Calculations on the initial uptake of MoO2Br2 with no inhibitor on bare (001) face of TiSi2 in the C54 structure versus a-SiO2 with an areal OH density of 4.1 nm⁻² (precursor supplied at 10 Pa) with transition-state theory on optB88-vdW//r2SCAN+rVV10 (no better than guessing on published processes) (remark: r2SCAN+rVV10 missed its lab check on sticking probabilities; first steps on ideal surfaces, not a film's selectivity; one patch of a glass that a learned potential made; the limits are for a further step that takes 1 s or no time; the slab has a lower form; this approach missed its lab check on selectivity; uptake on TiSi2(001) may be too high) yield a lower-bound estimate of the decadic logarithm of the uptake-rate ratio of TiSi2(001) to SiO2 at 250 °C of 2.3, a lower-bound estimate of the decadic logarithm of the uptake-rate ratio of TiSi2(001) to SiO2 at 400 °C of 2.9, a lower-bound estimate of the decadic logarithm of the uptake-rate ratio of TiSi2(001) to SiO2 at 550 °C of 3.2, an upper limit of the common logarithm of the ratio of the uptake rate on the (001) surface of TiSi2 to that on SiO2 at 250 °C of 5.2, an upper limit of the common logarithm of the ratio of the uptake rate on the (001) surface of TiSi2 to that on SiO2 at 400 °C of 5.1 and an upper limit of the common logarithm of the ratio of the uptake rate on the (001) surface of TiSi2 to that on SiO2 at 550 °C of 5.1.